Calculated properties

* ordered Hf3Mo0.5W0.5Co2 [I4/mmm]: PET-OMat-S (machine-learned potential) lowest optical phonon frequency at Γ (imaginary shown as negative) 60.21 cm^-1
* HfP2 [P6/mmm]: r2SCAN density ρ 8.300 g cm⁻³, mean nearest-neighbour distance 2.538 Å, cell length a 4.093 Å, length of lattice vector c 3.315 Å, average P-site bond length (3 nearest neighbors) 2.363 Å; vs observed: HfP2 (Pnma): density = 8.165 g/cm³ (X-ray)
* ZnNiY2Si2 [Pmm2], at 7.5 GPa: PBEsol (remark: doubtful: it relaxed to a cell whose proportions differ from the given one's by over 8%; without LO-TO splitting) highest Γ-point phonon frequency 389 cm^-1
* B4PAs2Sb [Pmm2]: PBEsol G_VRH 120.4 GPa, Young's modulus (Voigt–Reuss–Hill average) 278.8 GPa, ν_VRH 0.158, theoretical Vickers hardness (H_v, empirical model) 18.18 GPa, longitudinal sound velocity v_l (polycrystalline) 7.619 km s⁻¹
* TiW3 [P4/nmm]: PBEsol average volume per atom 16 Å^3/atom
* ordered In0.25Ga0.25Al0.5P [Pmm2]: B3PW91 computed VBM–CBM gap 2.7 eV
* Sr2BaS3 [Immm]: HSEsol B_0 52 GPa
* PtMo3Nb4 [Pmmm], +3% biaxial strain in the (001) plane: r²SCAN+SOC N(E) within ~0.2 eV of E_F 0.660 states/eV per atom, E(ε) − E(0) 27.52 meV per atom, ⟨σ_∥⟩ (tension positive) 8.453 GPa
* TiRu3 [P63/mmc]: r2SCAN (remark: doubtful: two programs disagree under PBEsol) density ρ 10.42 g cm⁻³
* ZnCd5S4Se2 [Pmm2]: RS-DDH computed VBM–CBM gap 2.1 eV
* CsRb5Au2Br4 [C2/m]: r²SCAN+D4 ε_s 5
* IrMoNb2 [Fm-3m]: MS2 N(E) within ~0.2 eV of E_F 0.839 states/eV per atom, mean Fermi speed 4.025 10⁵ m/s
* InRu3Y4 [P4/mmm], on the lattice of Sc4Ru3In: PBEsol room-temperature resistivity 13 μΩ cm
* BaAu [R-3m]: PBEsol (remark: doubtful) lowest optical phonon frequency at Γ (imaginary shown as negative) 46.81 cm^-1
* Hg2CdS3 [P1]: HSE06+D3(BJ) (remark: doubtful: it includes the strain energy of another functional's geometry) excess enthalpy over a mechanical mixture of P3221 HgS and P3221 CdS 12.15 meV per atom
* InGa2Ni3 [P4/mmm]: PET-OMat-S (machine-learned potential) max. Γ phonon freq. (computed cell) 237.0 cm^-1
* AuK3CsCl3 [Pm-3m], -1.5% biaxial strain in the (111) plane: r2SCAN cell length a 6.601 Å, density ρ 3.197 g cm⁻³, mean nearest-neighbour distance 3.301 Å, minimum first-shell distance around Cl 3.301 Å, longest Cl bond length in the first coordination shell 3.301 Å, out-of-plane strain normal to (111) 1.738 %
* Sc2Se2Te [Immm]: r²SCAN+SOC hole effective mass (harmonic mean over directions) 0.253 m0
* S [C2221], +0.75% biaxial strain in the (001) plane: HSE06+D3 cell length a 5.463 Å, b-axis lattice constant 8.574 Å, length of lattice vector c 4.841 Å, density ρ 1.878 g cm⁻³, mean nearest-neighbour distance 2.005 Å, minimum first-shell distance around S 2.005 Å; vs observed: unstrained S (octahedral (orthorhombic), Fddd): density = 2.07 g/cm³ (273 K)
* SbNTe [P21/c]: LDA computed smallest direct gap 0.790 eV
* PdCo8 [I4/mmm]: r2SCAN average volume per atom 11 Å^3/atom
* SnAl2Se [I-42d], +3% biaxial strain in the (110) plane, other dimensions held: r2SCAN (remark: doubtful) average electronic part of the relative permittivity 11.51, polarization-averaged long-wavelength refractive index 3.392
* NiCo5 [P2/m]: r2SCAN N(E) within ~0.2 eV of E_F 0.900 states/eV per atom, spin polarisation near the Fermi level -71.02 %, max. atomic spin moment m_s 1.977 μ_B
* Ti2Ge3C5 [P3m1]: r²SCAN-L m_e* 1.09 m0
* WVHf [P3m1]: MACE-MPA-0 (machine-learned potential) B_0 153 GPa
* ordered HgS0.875Se0.125 [P3m1]: PBEsol C44 13.07 GPa, ν_VRH 0.379, longitudinal sound velocity v_l (polycrystalline) 3.213 km s⁻¹, transverse wave speed c_T in a polycrystalline solid 1.418 km s⁻¹, Debye temperature from elastic wave velocities 161.3 K
* CoFCl [P21/m]: PBEsol+SOC max. atomic spin moment m_s 2.572 μ_B, maximum magnitude of the site-projected orbital moment 0.218 μ_B
* Sn3Si2Ge [Imm2], -1.5% biaxial strain in the (001) plane: GFN1-xTB (tight binding) E(ε) − E(0) 3.277 meV per atom, ⟨σ_∥⟩ (tension positive) -1.270 GPa
* Bi3PS2 [Immm]: HSE06 (remark: without LO-TO splitting) highest Γ-point phonon frequency 215 cm^-1
* Hg2CdS2Se [R3m]: HSE06 formation enthalpy -0.4 eV per atom
* RuZrSi2 [R-3m]: HSE06 C13 98.98 GPa, C33 254.5 GPa, C44 80.52 GPa, ν_VRH 0.314, longitudinal sound velocity v_l (polycrystalline) 6.566 km s⁻¹, transverse wave speed c_T in a polycrystalline solid 3.422 km s⁻¹
* RuTa3CN3 [Pm]: optPBE-vdW formation enthalpy -0.7 eV per atom